Calculated properties

PBEsol on HSE06 geometries gives the (Ge_Al + Ti_Al) complex in aluminum nitride (charge -1, spin 1/2, about Cs symmetry, nucleus: Al with 4 N at 1.83 to 1.91 Å, 3.29 Å from the atom with the most spin, mean of 2 alike) (remark: the isotropic part lacks core polarization) an isotropic component of the aluminum-27 hyperfine interaction of 8.93 MHz and a ²⁷Al anisotropic hyperfine constant b (A∥ = a + 2b) of 0.73 MHz. r2SCAN+rVV10 predicts that a surface O atom (bonded to H and Si, and to Sn of the adsorbate; donating an H bond to O; level with the adsorbate-free surface's top heavy atom) beside intact adsorbed SnCl4 on Si(100)-(2×1), with one OH and one H on each dimer, and every OH on the same side of the row (coverage 0.85 per nm²) (remark: the surface is metastable, as it has a lower form; at best metastable, as a reacted form is lower) has an O–H bond length of 0.98 Å, an O–Si bond length of 1.73 Å, a distance from surface O to the bonded Sn atom of the adsorbate of 2.26 Å and a H-to-acceptor separation in the H bond donated to oxygen of 1.96 Å. DD-r2SCAN gives Ga on Sn's site next to Ga on Sn's site in rutile SnO2 in P42/mnm (in its lowest form at each charge) (remark: the pair may not be bound; not checked against measurements) a minimum principal component of the elastic dipole tensor, charge state -2, Fermi level at the valence band maximum (positive for expansion) of -16.1 eV, an intermediate principal value of the elastic dipole tensor (positive = expansive) for charge state -2, Fermi level at the VBM of -9.2 eV and a highest principal component of the elastic dipole tensor, P_max (charge state -2, Fermi level at the valence band maximum, positive for expansion of the host) of -9.0 eV. r2SCAN ΔSCF predicts that an In atom (with a share of the trapped electrons; neighbours O at 2.15, 2.25 and 2.32 Å; nearest metal Ga at 2.67 Å; 3.34 Å from the defect) at interstitial H (charge -1; as a hydroxyl; nearest metals Ga at 2.4 Å, Ga at 2.5 Å, In at 2.6 Å, In at 2.9 Å and Ga at 3.3 Å) in amorphous InGaZnO_x (In/Ga/Zn molar ratio 3/2/1) (remark: not checked against measurements; a learned potential made the glass; metals trap two of the electrons, and in HSE06 such forms are almost never as stable as charge +1; without the cell's charged background, about 0.2 eV higher per unit of positive charge) has an indium 3d core-level binding energy minus its mean value in the film without defects of -0.29 eV.